r²SCAN on r²SCAN+rVV10 geometries run on 2H-MoSe2 (P63/mmc) with Br on 1% of the Se sites (3.2×10²⁰ cm⁻³), bulk layered crystal, periodic array of neutral dopants, at the undoped r2SCAN+rVV10 lattice, no spin-orbit coupling (remark: not checked against measurements) finished: shift on doping of the lowest level into which the conduction band edge splits (majority spin) = -0.072 eV, spectral weight of the lowest level into which the conduction band edge splits (majority spin) = 63 %, shift on doping of the second-lowest level into which the conduction band edge splits (majority spin) = 0.017 eV, spectral weight of the second-lowest level into which the conduction band edge splits (majority spin) = 31 %
r²SCAN run on In-Zn-O in the amorphous phase (In:Zn at. ratio 5:1), O atom (bonded to 3 In; 2.95 Å from the defect) at interstitial H (charge -1; as H on metal; nearest metals In at 1.9 Å, In at 1.9 Å, In at 2.3 Å, In at 3.0 Å and Zn at 3.6 Å) (remark: such values missed their lab check; a learned potential made the glass; usually not the lowest form at this charge) finished: quadrupole coupling C_Q of ¹⁷O = 4.58 MHz, field-gradient asymmetry η = 0.15
r²SCAN on HSE06 geometries run on 4H-SiC (space group P63mc), B on Si's site next to Ge on Si's site, 4H polytype, charge 0, spin 1/2, on the hexagonal site of Si and the hexagonal site of Si, about C1 symmetry, nucleus: C with 4 Si at 1.88 to 1.89 Å, 2.96 Å from the atom with the most spin finished: net spin on the atom (in its Voronoi cell) = 0.044 electrons
r²SCAN run on In-Ga-O in the amorphous phase (In:Ga at. ratio 1:5), O atom (bonded to 3 Ga; 3.39 Å from the defect) at an O vacancy holding one H (charge +1; as H on metal; the missing O was bonded to 1 In and 2 Ga; nearest metals Ga at 1.7 Å, In at 2.2 Å, Ga at 2.8 Å, Ga at 3.0 Å and Ga at 3.3 Å) (remark: not checked against measurements; a learned potential made the glass; includes a lasting rearrangement of the glass; without the cell's charged background, about 0.2 eV higher per unit of positive charge; with the core hole its sign may differ) finished: initial-state O 1s binding-energy shift (relative to its element's mean in the defect-free film) = 0.51 eV, initial-state O 1s binding-energy shift (relative to the same atom without the defect) = 0.27 eV